DFT results

r2SCAN+rVV10 run on (1 0 1)-oriented La3Zn2 surface (space group No. 139), d_slab = 7.3 Å finished: WF = 3.09 eV
HSE run on (0 0 1)-oriented FeAl surface (space group No. 74), d_slab = 12.2 Å finished: WF = 4.36 eV
HSE run on Pt2AgZn2, thin (100)-oriented layer, roughly 7 angstroms thick, using the ordered phase's crystallographic axes, outermost platinum atoms replaced by nickel finished: WF = 4.14 eV
r²SCAN run on TiRu3Al2 (space group Cmmm), (010) surface, 6.3 Å film finished: WF = 4.72 eV
GGA-PBEsol run on (0 1 0)-oriented CoCu2Al4 surface (space group No. 8), d_slab = 6.9 Å finished: WF = 4.26 eV
HISS run on Cs2BiF6 (space group P-3m1), (10-10) surface, 22.4 Å film finished: WF = 5.62 eV
WC run on (10-10)-oriented MgFe2 surface (space group No. 194), d_slab = 8.3 Å finished: WF = 3.55 eV
TASK run on (1 1 0)-oriented Cs2NbBr2I4 surface (space group No. 12), d_slab = 20.4 Å finished: WF = 3.59 eV
HSE run on Ge3Se4 (space group C2/m), (110) surface, 3.6 Å film (remark: doubtful) finished: WF = 4.66 eV
r²SCAN run on (1 1 0)-oriented VRh4Pt4 surface (space group No. 139), d_slab = 5.8 Å finished: WF = 5.15 eV
vdW-DF-cx run on W6Ag (space group R-3), (11-20) surface, 11.9 Å film finished: WF = 4.33 eV
LDA run on Hf3Au5 (space group P4/mmm), (110) surface, 12.4 Å film finished: WF = 4.41 eV
GGA-PBEsol run on Ta2RuCoSi2 (space group R-3m), (11-20) surface, 7.8 Å film finished: WF = 4.53 eV
GGA-PBEsol run on FeB (space group Cmcm), (100) surface, 7.1 Å film finished: WF = 4.77 eV; vs expt.: FeB (Pnma): work function = 3.6 eV
r²SCAN run on (0 0 1)-oriented SrMg4Ag2 surface (space group No. 136), d_slab = 6.8 Å finished: WF = 3.32 eV
v2-sregTM run on (0 1 0)-oriented Mg2La3Pt2AuIn surface (space group No. 38), d_slab = 19.7 Å finished: WF = 2.85 eV
WC run on (1 0 0)-oriented MnP-type RhAs surface, d_slab = 8.4 Å finished: WF = 4.88 eV
GGA-PBEsol run on (0 1 0)-oriented FeNi5 surface (space group No. 65), d_slab = 10.4 Å finished: WF = 4.89 eV
r2SCAN+D3(BJ) run on (1 1 0)-oriented La8PtAu2 surface (space group No. 12), d_slab = 10.0 Å finished: WF = 2.74 eV
vdW-DF2 run on (0 0 1)-oriented FeSi-type PtAl surface, d_slab = 9.7 Å finished: WF = 4.49 eV
vdW-DF2 run on (1 0 0)-oriented BaRuP surface (space group No. 129), d_slab = 4.0 Å finished: WF = 3.74 eV
OFR2 run on (0 0 1)-oriented gamma-MoNi3 surface, d_slab = 13.2 Å finished: WF = 4.45 eV
GGA-PBEsol run on (0 1 0)-oriented PdGa3Sn surface (space group No. 11), d_slab = 7.8 Å finished: WF = 4.28 eV
GGA-PBEsol run on Ir2Co, thin (110)-oriented layer, ~9 Å thick ({100} of the parent cubic lattice) finished: WF = 5.46 eV
GGA-PBEsol run on (1 0 0)-oriented Co2PtNi3Al6 surface (space group No. 10), d_slab = 12.2 Å finished: WF = 4.83 eV
HSE run on Fe2PdNi6 (space group C2/m), (001) surface, 21.4 Å film finished: WF = 4.12 eV
r2SCAN+SOC run on InAuCuBi (space group P3m1), (11-20) surface, 8.7 Å film finished: WF = 4.37 eV
r²SCAN run on V2MoSi (space group Ama2), (110) surface, 7.7 Å film finished: WF = 4.17 eV
HSE run on (1 0 0)-oriented Sn2HgBi2 surface (space group No. 127), d_slab = 8.6 Å (remark: doubtful) finished: WF = 4.17 eV
r²SCAN run on ScHfSn, thin (100)-oriented layer, t_film ≈ 8 Å, surface ∥ parent {110}_tet, Lu replacing the outermost Sc finished: WF = 3.91 eV
optB86b-vdW run on Mo2SeTe3 (space group No. 6), two-dimensional crystal, 3 layers thick (remark: doubtful) finished: WF = 4.58 eV
r²SCAN run on (1 0 0)-oriented ScGaAl surface (space group No. 62), d_slab = 9.9 Å finished: WF = 2.73 eV